Formula; Symmetry; Theory; Resistivity times mean free path along worst axis [×10⁻¹⁶ Ω m²]
Sc6TiRh5; Cmmm; DFT-r2SCAN; 28.7